First-principles data

trigonal TiV2MoN4 (space group P3m1), P3m1-ordered, unlike-pair fraction 4% by SevenNet-l3i5 (machine-learned potential) → enthalpy of formation -1.02 eV atom⁻¹
monoclinic In8P7As (space group Cm) by MACE-MPA-0+D3(BJ) (machine-learned potential) → enthalpy of formation -0.18 eV atom⁻¹
NbSn3S8 (space group P-6m2) by GGA-PBE (remark: doubtful: it includes the strain energy of another functional's geometry) → enthalpy of formation -0.25 eV atom⁻¹
trigonal SnHf3Ge4 (space group P3m1) by PET-MAD-S 1.6 (machine-learned potential) → enthalpy of formation 0.13 eV atom⁻¹
trigonal Ge3Si (space group P-3m1) by GGA-PBEsol (remark: doubtful: it includes the strain energy of another functional's geometry) → enthalpy of formation 0.03 eV atom⁻¹
orthorhombic AgCuIn2 (space group Pmm2) by WC (remark: doubtful: it includes the strain energy of another functional's geometry) → enthalpy of formation 0.09 eV atom⁻¹
tetragonal Pb3MgO4 (space group P4/mmm) by r2SCAN meta-GGA → enthalpy of formation -1.39 eV atom⁻¹
wurtzite silicon carbide by GGA-PBE (remark: doubtful: it includes the strain energy of another functional's geometry) → enthalpy of formation -0.27 eV atom⁻¹ [measured: SiC (3C, F-43m): formation enthalpy -66.9 kJ/mol, or -0.347 eV/atom (300 K)]
AuBiO2 (space group P4mm) by GGA-PBE → enthalpy of formation -0.30 eV atom⁻¹
orthorhombic scandium tantalate (ScTaO4) (space group Cmc2_1) by r2SCAN meta-GGA (remark: doubtful: it includes the strain energy of another functional's geometry) → enthalpy of formation -3.33 eV atom⁻¹
tetragonal Pb2MnHgO4 (space group P4/mmm) by RPBE (remark: doubtful: it includes the strain energy of another functional's geometry) → enthalpy of formation -1.06 eV atom⁻¹
rhombohedral Co3PdGeSi3 (space group R3) by GGA-PBE → enthalpy of formation -0.40 eV atom⁻¹
4H-tin disulfide by LAK (remark: doubtful: it includes the strain energy of another functional's geometry) → enthalpy of formation -0.50 eV atom⁻¹ [measured: SnS2 (P-3m1): formation enthalpy -153.5 kJ/mol, or -0.5303 eV/atom (298 K)]
LiSbSe2 (space group I41/amd) by r2SCAN meta-GGA → enthalpy of formation -0.72 eV atom⁻¹
Ta3Hf2N5 (space group Amm2) by MACE-MPA-0 (machine-learned potential) → enthalpy of formation -1.20 eV atom⁻¹
La2PbSnO6 (space group I4/m) by GGA-PBE → enthalpy of formation -2.22 eV atom⁻¹